{"compound": "rock-salt MgSe", "space_group": "Fm-3m", "method": "r2SCAN with spin-orbit coupling", "band gap with spin-orbit coupling in r2SCAN [eV]": 2.36, "experimental value": "MgSe (zinc blende, F-43m): band gap 4.05 eV (300 K)"}